DFT results

silicon, substitutional S impurity next to a substitutional N impurity, charge 0, spin 1/2, about C3v symmetry, nucleus: Si with 4 Si at 2.36 to 2.37 Å, 5.92 Å from the atom with the most spin, mean of 6 alike / r2SCAN on HSE06 geometries (remark: the cell is far too small for this state; sensitive to the k-mesh; the isotropic part lacks core polarization) / isotropic part of the ²⁹Si hyperfine tensor -15.1 MHz / anisotropic ²⁹Si hyperfine constant b (A∥ = a + 2b) -0.46 MHz
β-silicon nitride, Pd dopant on a Si site, charge 0, spin 1, about C1 symmetry, nucleus: Si with 4 N at 1.69 to 1.74 Å, 3.1 Å from the atom with the most spin / PBEsol on HSE06 geometries (remark: the ground state is unsure; the isotropic part lacks core polarization) / isotropic part of the ²⁹Si hyperfine tensor -4.80 MHz / anisotropic ²⁹Si hyperfine constant b (A∥ = a + 2b) -0.72 MHz
α-quartz silica (P3₂21), Re dopant on a Si site, charge +1, spin 1, about C2 symmetry, nucleus: Si with 4 O at 1.59 to 1.66 Å, 3.24 Å from the atom with the most spin, mean of 2 alike / r2SCAN on HSE06 geometries (remark: the isotropic part lacks core polarization) / isotropic part of the ²⁹Si hyperfine tensor -8.78 MHz / anisotropic ²⁹Si hyperfine constant b (A∥ = a + 2b) -1.05 MHz
3C-silicon carbide (F4̄3m), vacancy on the Si sublattice next to a P dopant on a Si site, 3C polytype, charge 0, spin 3/2, about Cs symmetry, nucleus: Si with 4 C at 1.83 to 1.92 Å, 4.91 Å from the atom with the most spin, mean of 2 alike / DD-PBE0 on HSE06 geometries (remark: the isotropic part lacks core polarization) / isotropic part of the ²⁹Si hyperfine tensor 9.12 MHz / anisotropic ²⁹Si hyperfine constant b (A∥ = a + 2b) -0.20 MHz